[r2SCAN+rVV10] Ru(0001), with a quarter layer of O in hcp hollows (2×2), reaction AlMe3 → AlMe2* + Me* (dissociative adsorption), 1.01 nm² cell (remark: this method missed its lab check on barriers; a barrierless path may exist; a higher saddle may lie on the way; the saddle covers only a later part of the step): energy barrier measured from the start of the path = 0.00 eV, ΔETS with reactants at infinite separation as reference = -1.83 eV, barrier for the reverse reaction = 0.52 eV, energetic span δE, max(Ej − Ei) with state j after state i = 0.00 eV
[RPBE//r2SCAN+rVV10] hydroxylated α-Al2O3(0001) surface (15.3 bridging OH nm⁻²), reaction OH* + aniline → NHPh* + H2O (surface group's replacement), 1.37 nm² cell (remark: not checked against measurements; a higher saddle may lie on the way; a lower path may exist; the product isn't quite the equation's): activation barrier relative to the adsorbed state = 2.40 eV, ΔETS with reactants at infinite separation as reference = 2.58 eV, reverse activation energy from the adsorbed products = 0.65 eV, Ea,overall incl. desorption (largest energy increase from any state to a later one) = 2.58 eV
[rev-vdW-DF2//r2SCAN+rVV10] amorphous SiO2 with 4.1 OH/nm², reaction O-H* + MoOCl4 → O-MoOCl3* + HCl at a full inhibitor layer of bis(dimethylamino)dimethylsilane (bound by SiMe2(NMe2)2 + H* → SiC4H12N* + C2H7N; 2.1 per nm²), 1.45 nm² cell (remark: not checked against measurements; one patch of a glass that a learned potential made; the adsorbed precursor is ionized, so this holds only at about one per cell; the slab has a lower form): activation energy from the adsorbed state = 1.37 eV
[RPBE//r2SCAN+rVV10] bare anatase TiO2 (101) slab, etch step *OH + *OH → *O + H2O(g) (H2O forming from OH and a neighbouring OH; once the site has reacted with 2 HF), 1.16 nm² cell (remark: not checked against measurements; the initial surface may have a lower form): Ea = 0.70 eV, reverse activation energy from the adsorbed products = 0.39 eV
[r2SCAN+rVV10] hydrogen-covered Si(001)-(2×1) surface, apart from the reaction site, with one arsenic atom directly underneath that site, reaction Ge2H6(g) → GeH3* + GeH3* (dissociative adsorption) at the two atoms of one dimer (bare Si and bare Si), 2.36 nm² cell (remark: this method missed its lab check on barriers): activation barrier relative to the adsorbed state = 0.73 eV, ΔETS with reactants at infinite separation as reference = 0.31 eV, barrier for the reverse reaction = 2.08 eV, energetic span δE, max(Ej − Ei) with state j after state i = 0.73 eV
[RPBE//r2SCAN+rVV10] clean Si(001)-(2×1), reaction Si2H6(g) → SiH3* + SiH3* (dissociative adsorption; the two halves go to the two atoms of one dimer) at whichever two nearby dimer atoms give the lowest path (bare Si and bare Si), 2.36 nm² cell (remark: r2SCAN+rVV10 missed its lab check on barriers; a lower path may exist): activation barrier relative to the adsorbed state = 0.53 eV, ΔETS with reactants at infinite separation as reference = 0.67 eV, barrier for the reverse reaction = 2.42 eV, energetic span δE, max(Ej − Ei) with state j after state i = 0.67 eV
[RPBE//r2SCAN+rVV10] bare W(110) facet, reaction N2H4 → NHNH2* + H* (dissociative adsorption), 1.13 nm² cell (remark: r2SCAN+rVV10 missed its lab check on barriers): activation barrier relative to the adsorbed state = 0.71 eV, ΔETS with reactants at infinite separation as reference = -0.31 eV, barrier for the reverse reaction = 1.89 eV
[r2SCAN+rVV10] otherwise pristine Si(001)-2×1 surface except for one C atom located just underneath the site, reaction SiH2* → SiH* + H* (decomposition of an adsorbed fragment; the group's H moves to a surface Si atom that is bonded to its site) bridging neighbouring atoms of two dimers in one row (Si and Si), 2.36 nm² cell (remark: this method missed its lab check on barriers; a state with two lone dangling bonds may have a lower, spin-polarized form): Ea = 0.66 eV, barrier for the reverse reaction = 0.75 eV
[PBE0-D3(BJ) on r2SCAN+rVV10 geometries] phosphosilicate glass (P/Si molar ratio 0.125, simulated as Si32P4O74), reaction P=O + NH3 → P(NH2)-OH of one molecule with one P=O bond, at one 1.45 Å bond picked for a low transition state, with the attacked P bonded to 4 O, and the double bond's O to 1 P (remark: barely checked against measurements; the glass is a bond-switching model; other bonds change too; probably about 0.2 eV too low, to judge by coupled cluster on molecules; includes the molecule's move from another atom, where it may react more easily): ETS − E(lowest state of the molecule beside the bond) = 1.65 eV
[RPBE//r2SCAN+rVV10] clean (100) surface of TiN, reaction imidazole → C3H3N2* + H* (by C-H scission, on the surface's metal atoms), 1.16 nm² cell (remark: r2SCAN+rVV10 missed its lab check on barriers; its electronic state is in doubt): activation energy from the adsorbed state = 1.28 eV, ΔE‡ relative to the separated reactants = 1.01 eV
[rev-vdW-DF2//r2SCAN+rVV10] bare C54-TiSi2(001), etch step HF(g) → F (on 1 Ti) + H (on 1 Si) (HF breaking its H-F bond), 1.57 nm² cell (remark: not checked against measurements; a barrierless path may exist; the surface is metastable, as it has a lower form): activation barrier relative to the adsorbed state = 0.02 eV, saddle-point energy relative to the separated reactants = -0.61 eV, reverse activation barrier, Ea,rev = 1.43 eV
[r2SCAN+rVV10] (110)-oriented niobium with a clean surface, etch step HF(g) → F (on 3 Nb) + H (on 3 Nb) (HF breaking its H-F bond), 1.23 nm² cell (remark: not checked against measurements; no saddle was found; the barrier from the intact adsorbed state is unknown): energy barrier from the start of the reaction path = 0.00 eV